Simulation summary

At the r²SCAN level, LaSn in P21/m shows a cell volume per atom of 32.3 Å3/atom.
According to r²SCAN, a (1 0 0) slab of Ag2Cu5 in I4/mmm (d_slab = 5.5 Å) has a surface formation energy of 1.44 J/m².
At the DFT-LDA level, Te substituting for Se in RbCo2Se2 in I4/mmm (1 in 10) shows a density of states N(E) averaged over approximately E_F ± 0.4 eV of 0.911 states/eV per atom, a spin polarization P close to the Fermi level of 19.39 %, a total spin moment per cell of 8.664 Bohr magnetons and a maximum local spin moment of 0.789 Bohr magnetons.
At the SCAN+rVV10 level, BaPd2Au in R-3m shows a calculated energy gap of 0.00 eV.
At the r²SCAN level, N substituting for O in Ra2YOsO6 in Fm-3m (1 in 18) (remark: not the ground state) shows a substitution energy of 3.80 eV.
At the HSE level, VMo3B4 in Pm shows a density of states N(E) averaged over approximately E_F ± 0.4 eV of 0.380 states/eV per atom.
At the MACE-MPA-0 (machine-learned potential) level, Cu3InP2O8 in C2/m shows an ω_max(Γ) of the simulation cell of 1068 cm-1.
At the HISS level, a (1 0 0) slab of Co3Pd in I4/mmm (d_slab = 3.6 Å) shows a calculated energy gap of 0.00 eV.
At the GGA-PBEsol level, Pd12TeSeS2 in Imm2 shows an average nearest-neighbor distance around Te (CN = 6) of 2.528 Å.
At the HSE level, Cu4Sn3Bi in Pmm2 shows a density of states N(E) averaged over approximately E_F ± 0.4 eV of 0.321 states/eV per atom.
At the PET-MAD-S 1.6 (machine-learned potential) level, Mg2ZrAgAuGa2 in P2/m shows a transverse acoustic velocity v_T in polycrystalline form of 2.441 km s⁻¹ and a Debye temperature from elastic constants of 304.6 K.
According to DFT-LDA, Mn replacing Ni (next to 12 Ni) in Ni7Sn in Fm-3m (1 out of 28) has a density of states N(E) averaged over approximately E_F ± 0.4 eV of 1.460 states/eV per atom, a spin polarization P close to the Fermi level of -14.51 % and a maximum local spin moment of 2.813 Bohr magnetons.
At the BEEF-vdW level, the (101) surface of Nb3B2 in P4/mbm (4.3 Å film) shows a density of states N(E) averaged over approximately E_F ± 0.2 eV of 0.690 states/eV per atom.
At the r²SCAN level, Y replacing La (next to 4 Ag and 8 Si) in La2AgSi3 in Fmmm (1 out of 8) shows an a of 8.385 Å, a b of 8.821 Å, a c-axis length of 14.47 Å, a mean dopant–neighbour distance over the 12 closest atoms of 3.254 Å and a volumetric strain based on volume per atom of -1.476 %.
At the r²SCAN+SOC level, Al replacing Ge in α-ThSi2-type lanthanum digermanide (1 out of 20) shows a density of states N(E) averaged over approximately E_F ± 0.4 eV of 0.434 states/eV per atom.
According to HSE, a slab model of the (100) surface of CeCu2Si2 (t ≈ 8 Å, outermost Ce atoms replaced with Y) has a calculated energy gap of 0.00 eV.
According to HSE, a (1 0 0) slab of MgAg2TiS4 in I-4 (d_slab = 8.5 Å) has a conduction band minimum below the vacuum level of 4.29 eV.
According to GGA-PBEsol, a (11-20) film of Rh2CoAl (about 8 Å thick, with Ga for the outermost Al) has a net magnetization of 0.38 μB per atom.
At the GGA-PBEsol level, a neutral O vacancy in RbMgBO3 in P213 (24-atom cell) shows a median energy of optical excitations of 10.27 eV.
According to r²SCAN, SrInN in P4/nmm has a density of states N(E) averaged over approximately E_F ± 0.2 eV of 0.164 states/eV per atom.
According to AM05, the (010) surface of Rh2CuAl8 in C2/m (13.6 Å film) has a work function φ of 4.16 eV.
According to HSE, a (1 0 0) slab of BaScAu in P4/nmm (d_slab = 12.0 Å) has a work function φ of 2.51 eV.
At the DFT-LDA level, a neutral Sr-on-Pb antisite defect in SrPb2Te3 in P-3m1 (24-site supercell, all Δμ = 0 relative to the elemental phases) (remark: doubtful: it includes the strain energy of another functional's geometry) shows a defect formation energy of -2.88 eV.
At the rev-vdW-DF2 level, Y6SbP2S3 in C2/m shows a density of states N(E) averaged over approximately E_F ± 0.4 eV of 0.319 states/eV per atom.
At the r²SCAN level, a neutral Cd vacancy in Pb2CdSnTe4 in P4mm (32-atom cell) shows an average outward displacement of the defect's nearest neighbors of 0.145 Å and a greatest distance moved by any host atom of 0.188 Å.
According to r²SCAN+rVV10, Co replacing Ni in MoNiAl10 in R-3 (1 out of 4) has a substitution energy of 0.00 eV.
At the MACE-MPA-0 (machine-learned potential) level, a (10-10) slab of Zr3C2N in P-3m1 (d_slab = 8.5 Å) shows a surface formation energy of 3.38 J/m².
At the DFT-LDA level, a two-dimensional (2D) nanosheet of Tl2ZrBr6 in R-3 (3-layer-thick film) shows an ionization potential (IP) of 6.82 eV.
In experiments on undoped InGaO3 (β-Ga2O3 type, C2/m), the band gap is 3.3 eV (approximate). At the HSE level, Ir replacing In in hexagonal InGaO3 in P63/mmc (1 out of 8) shows a calculated width of the largest electronic gap close to E_F of 1.619 eV and a calculated E_gap (HOMO-LUMO) of 1.571 eV.
According to PET-OMat-S (machine-learned potential), a (1 0 0) slab of Sc5GeTe4 in I4/m (d_slab = 9.1 Å) has a surface formation energy of 0.67 J/m².
According to r²SCAN, Lu substituting for Ru in RuB2 in Pmmn (1 in 8) has a substitution energy of 1.91 eV.
According to GGA-PBEsol, a neutral Au vacancy in Au3Ag in P63/mmc (24-atom cell, Ag-rich) has a defect formation energy of 0.88 eV.